Crystal & Space group & Method & Remark & Energy relative to the composition-weighted average of InGaN$_2$ and AlGaN$_2$ in their R$\bar{3}$m forms [meV/atom] \\
\hline
AlIn2Ga3N6 & C2/m & r²SCAN+D3(BJ) & doubtful: the cell and its end members may not have kept one structure & 52.25 \\